DFT results

tetragonal CaLaPd4Si4 (P4/mmm) by r2SCAN => Ca 3d contribution to N(EF) in states per eV per Ca atom 0.48, La 5d contribution to N(EF) in states per eV per La atom 0.76, La 4f contribution to N(EF) in states per eV per La atom 0.080, Pd 4d contribution to N(EF) in states per eV per Pd atom 0.34, Si 3p contribution to N(EF) in states per eV per Si atom 0.45
orthorhombic VNi5 (Cmmm) by r2SCAN (remark: metallic, and in good metals electrons carry most of the heat) => Pugh ratio (K/G) 2.44, vl 6.34 km s⁻¹, speed of sound (transverse waves) 3.26 km s⁻¹, average sound speed v_avg 3.65 km s⁻¹, θ_Debye 493 K, amorphous limit of the lattice thermal conductivity 1.5 W/mK
monoclinic K3CuPd2F9 (C2/m) by r2SCAN => splitting between the top valence band and the next same-spin band 0.08 eV
hexagonal LuPbH (P-6m2) by r2SCAN => reflectance at 450 nm 55 %, reflectance at 550 nm 51 %, reflectance at 633 nm 46 %, reflectance at 650 nm 44 %